{"formula": "NiRhBi2", "sg": "P-3m1", "case": "(10-11) surface, another cut, no spin", "xc": "DFT-r2SCAN", "surface energy [J/m2]": 0.96}
{"formula": "Dy3IrPt2Sn3", "sg": "P-62m", "xc": "DFT-r2SCAN", "mass density [g cm⁻³]": 12.34, "energy above the convex hull of competing phases [meV per atom]": -36, "D(EF) [per eV per atom]": 0.40}
{"formula": "NiCu2Be3", "sg": "P-3m1", "xc": "DFT-r2SCAN", "mass density [g cm⁻³]": 6.36, "energy above the convex hull of competing phases [meV per atom]": 20, "cohesive energy of the solid [eV atom⁻¹]": 4.18, "D(EF) [per eV per atom]": 0.32}
{"formula": "Tl3GaS3", "sg": "P-1", "xc": "G0W0 with the Wannier-Mott model (from r2SCAN)", "lowest direct exciton energy (G0W0+BSE) [eV]": 2.26}
{"formula": "10^20 cm⁻³ Zn-doped GaAs from growth at 900 °C and anion share 0.6", "xc": "HSE (33% exact exchange) defect energies in mass action", "log10 of the hole concentration in cm⁻³": 20.00, "decimal logarithm of the solubility in atoms per cubic centimetre": 20.15, "supersaturation (μ − μ_sat) [eV]": -0.0796}
{"formula": "In2TeO6", "sg": "P321", "xc": "DFT-r2SCAN", "mass density [g cm⁻³]": 6.76, "energy above the convex hull of competing phases [meV per atom]": -96, "cohesive energy of the solid [eV atom⁻¹]": 4.26}
{"formula": "BaTi2Al20", "sg": "Fd-3m", "xc": "DFT-r2SCAN", "mass density [g cm⁻³]": 3.20, "energy above the convex hull of competing phases [meV per atom]": 39, "cohesive energy of the solid [eV atom⁻¹]": 3.79, "D(EF) [per eV per atom]": 0.29}
{"formula": "LiGaS2", "sg": "Pna21", "xc": "r2SCAN+rVV10", "formation energy per atom [eV atom⁻¹]": -1.19}